{"compound": "Ba4Os6O19", "space_group": "I23", "method": "a learned potential, Reuss's bound at 300 K, on a structure that the potential relaxed and DFT didn't", "Reuss bulk modulus at 300 K from a machine-learning interatomic potential [GPa]": 123.8}
{"compound": "K2Hf3O6(O2)", "space_group": "P21/m", "method": "r²SCAN0", "static εr": 10.6}